DFT results

We ran r²SCAN on the B(Al)-N(i) associate in 2H-AlN (charge +3, Cs symmetry, local vibrational mode: the highest of 5, shared by the defect's N and B) (remark: the structure may be metastable in r2SCAN) and found that its isotope shift of the harmonic wavenumber (¹⁵N in place of ¹⁴N at the defect's N) is -28.0 cm-1, its isotope shift of the harmonic wavenumber (¹⁰B in place of ¹¹B at the defect's B) is 9.6 cm-1 and its isotope shift of the harmonic wavenumber (¹⁵N in place of ¹⁴N at an N 1.30 Å from the defect's N) is -9.8 cm-1.
We ran r²SCAN on N on Ga's site in wurtzite GaN [P63mc] (charge +3, Cs symmetry, local vibrational mode: the highest of 6, mainly a stretch of N-N) and found that its isotope shift of the harmonic wavenumber (¹⁵N in place of ¹⁴N at the defect's N) is -22.9 cm-1 and its isotope shift of the harmonic wavenumber (¹⁵N in place of ¹⁴N at an N 1.31 Å from the defect's N) is -12.4 cm-1.
We ran r²SCAN on the B(Ge)-O(i) associate in Ge-I (at the measured lattice, charge -1, C1 but nearly Cs symmetry, local vibrational mode: the 5th highest of 5) and found that its isotope shift of the harmonic wavenumber (¹⁸O in place of ¹⁶O at the defect's O) is -1.9 cm-1.
When the Ta(Hf)-H(i) associate in monoclinic HfO2 [No. 14] (charge -1, C1 symmetry, local vibrational mode: the 2nd highest of 3) is calculated with r²SCAN, the isotope shift of the harmonic wavenumber (D in place of the defect's H) is -355.0 cm-1 and the harmonic H/D wavenumber ratio (D in place of the defect's H) is 1.376.
When Mg(Si) in 4H-SiC (4H polytype, charge +1, C3v symmetry, local vibrational mode: the highest of 3, mostly of atoms other than the defect's Mg, 2-fold degenerate, in a phonon gap) is calculated with r²SCAN (remark: its lab check passed, but had no case like this), the isotope shift of the harmonic wavenumber (²⁶Mg in place of ²⁴Mg at the defect's Mg) is -1.3 cm-1.
We ran r²SCAN on interstitial H next to interstitial H in cubic Y2O3 [Ia-3] (charge 0, C1 symmetry, local vibrational mode: the 3rd highest of 6) (remark: the structure may be metastable in r2SCAN) and found that its isotope shift of the harmonic wavenumber (D in place of H at both of the defect's H) is -322.1 cm-1 and its harmonic H/D wavenumber ratio (D in place of H at both of the defect's H) is 1.394.